Simulation summary

Within HSE06 on r2SCAN geometries, an O atom (bonded to 2 In and 2 Zn at 1.96 to 2.24 Å) in amorphous InGaZnO4 cooled from the melt at 270 K/ps (no defects, quench #4) (remark: such values missed their lab check; a learned potential made the glass) is found to have an oxygen-17 quadrupolar coupling C_Q of 2.22 MHz.